First-principles data

| Compound | System | Method | Remark | Result |
|---|---|---|---|---|
| aqueous cleavage of the Si-N bond of Si(OPO(OH)2)(OH)2-NHSiH3 (a cluster model of nitride in phosphoric acid) by HF2⁻ | 3 further explicit waters, etchant at 1 mol/L, associative path | PBE0-D3(BJ)/SMD//B3LYP-D4 | this method missed its lab check; ωB97M-V's Si-N barriers are far below those from measured etch rates | activation free energy at 25 °C (largest rise from the reactants or any earlier minimum) 31.8 kJ mol⁻¹; log10 of the reaction rate per bond in 1/s from the Eyring equation at 25 °C with 1 M etchant 7.2 |
| aqueous Zr–N bond scission via acid hydrolysis with H3O⁺ in a Zr(OH)3-NH2 cluster representing the oxidized surface of zirconium nitride | 3 further explicit waters, etchant at 1 mol/L, hydrolysis | ωB97M-V/C-PCM//B3LYP-D4 | this method missed its lab check; the metal has fewer neighbors than in many solids, so may react far more easily than its film; the metal may hold too few waters; ωB97M-V's barriers on metals are below measured ones | activation free energy at 25 °C (largest rise from the reactants or any earlier minimum) 71.3 kJ mol⁻¹; log10 of the reaction rate per bond in 1/s from the Eyring equation at 25 °C with 1 M etchant 0.3 |
| Si–N bond rupture upon H3PO4 attack on the silicon nitride model compound Si(NH2)2F-NH2 in aqueous media | 3 further explicit waters, etchant at 1 mol/L, associative path | ωB97M-V/C-PCM//B3LYP-D4 | this method missed its lab check; ωB97M-V's Si-N barriers are far below those from measured etch rates | activation free energy at 25 °C (largest rise from the reactants or any earlier minimum) 35.3 kJ mol⁻¹; log10 of the reaction rate per bond in 1/s from the Eyring equation at 25 °C with 1 M etchant 6.6 |
| Sc-O bond breaking by H2O2(aq), without O-O scission, in Sc2O3 modeled as a Sc(OH)2(H2O)-OSc(OH)2(H2O) cluster | 3 further explicit waters, etchant at 1 mol/L, an alternative to the lowest path found, a path on which the metal first binds the new group | PBE0-D3(BJ)/SMD//B3LYP-D4 | this method missed its lab check; the metal has fewer neighbors than in many solids, so may react far more easily than its film; the metal may hold too few waters; ωB97M-V's barriers on metals are below measured ones; forms with a further bridge, which can be much lower, were left out | activation free energy at 25 °C (largest rise from the reactants or any earlier minimum) 52.7 kJ mol⁻¹ |
| the aqueous cleavage of the Si-O bond of Si(OSiH3)2(OH)-OSiH3 (a cluster model of SiO2) by NH2OH (by its O) | 3 further explicit waters, etchant at 1 mol/L, an alternative to the lowest path found, associative path | ωB97M-V/C-PCM//B3LYP-D4 | this method missed its lab check | activation free energy at 25 °C (largest rise from the reactants or any earlier minimum) 96.1 kJ mol⁻¹ |
| cleavage of the In–P bond by HF in water for the In(OH)2(H2O)-PH2 cluster model of InP | no further explicit waters, etchant at 1 mol/L, a path on which the metal first binds the new group | PBE0-D3(BJ)/SMD//B3LYP-D4 | this method missed its lab check; the metal has fewer neighbors than in many solids, so may react far more easily than its film; the metal may hold too few waters; ωB97M-V's barriers on metals are below measured ones | free energy of activation ΔG_act (25 °C, max. rise from reactants or any prior minimum, even off-path) 95.3 kJ mol⁻¹; log10 of the reaction rate per bond in 1/s from the Eyring equation at 25 °C with 1 M etchant -3.9 |
| the aqueous cleavage of the Si-O bond of Si(OH)3-OC2H5 (a cluster model of deposited SiO2) by HF2⁻ | 3 further explicit waters, etchant at 1 mol/L, associative path | PBE0-D3(BJ)/SMD//B3LYP-D4 | this method missed its lab check | activation free energy at 25 °C (largest rise from the reactants or any earlier minimum) 52.5 kJ mol⁻¹; log10 of the reaction rate per bond in 1/s from the Eyring equation at 25 °C with 1 M etchant 3.6 |
| the aqueous cleavage of the Si-O bond of Si(OSiH3)2(OH)-OSiH3 (a cluster model of SiO2) by water (helped by H2PO4⁻) | 3 further explicit waters, etchant at 1 mol/L, associative path | ωB97M-V/C-PCM//B3LYP-D4 | this method missed its lab check | activation free energy at 25 °C (largest rise from the reactants or any earlier minimum) 54.8 kJ mol⁻¹; log10 of the reaction rate per bond in 1/s from the Eyring equation at 25 °C with 1 M etchant 3.2 |
| reaction in which H2O2 in water oxidizes the indium–arsenic bond of the InAs model cluster In(OH)2(H2O)-AsH2 | 3 further explicit waters, etchant at 1 mol/L, an alternative to the lowest path found, multistep oxidation | DLPNO-CCSD(T)/CBS//B3LYP-D4 plus ωB97M-V/SMD solvation | this method missed its lab check; the metal has fewer neighbors than in many solids, so may react far more easily than its film; the metal may hold too few waters; ωB97M-V's barriers on metals are below measured ones | activation free energy at 25 °C (largest rise from the reactants or any earlier minimum) 100.7 kJ mol⁻¹ |
| the aqueous cleavage of the Si-O bond of Si(CH3)(OH)2-OSiH3 (a cluster model of a low-k organosilicate) by HF with acetic acid | 3 further explicit waters, etchant at 1 mol/L, its parts already together, associative path | PBE0-D3(BJ)/SMD//B3LYP-D4 | this method missed its lab check | activation free energy at 25 °C (largest rise from the reactants or any earlier minimum) 59.0 kJ mol⁻¹; decadic logarithm of the Eyring–Polanyi rate per bond in s⁻¹ at 25 °C with the pre-formed etchant complex at 1 mol dm⁻³ 2.5 |
| the aqueous cleavage of the Si-O bond of Si(CH3)3-OSi(OH)3 (a cluster model of a silylated oxide or low-k film) by H2PO4⁻ | 3 further explicit waters, etchant at 1 mol/L, direct path with no adduct | ωB97M-V/C-PCM//B3LYP-D4 | this method missed its lab check | activation free energy at 25 °C (largest rise from the reactants or any earlier minimum) 118.2 kJ mol⁻¹; log10 of the reaction rate per bond in 1/s from the Eyring equation at 25 °C with 1 M etchant -7.9 |
| the aqueous oxidation of the Si-H bond of Si(SiH3)(CH3)(OH)-H (a cluster model of silicon with carbon) by peracetic acid | 3 further explicit waters, etchant at 1 mol/L, multistep oxidation | PBE0-D3(BJ)/SMD//B3LYP-D4 | this method missed its lab check; a lower path may exist | activation free energy at 25 °C (largest rise from the reactants or any earlier minimum) 103.5 kJ mol⁻¹; log10 of the reaction rate per bond in 1/s from the Eyring equation at 25 °C with 1 M etchant -5.3 |